Simulation summary

## cubic CaF<sub>3</sub>Rb
revPBE results
heat of formation: -3.35 eV/atom

## lutetium cobalt boride LuCo<sub>3</sub>B<sub>2</sub> (P6/mmm, #191)
HSE06 results
heat of formation: -0.30 eV/atom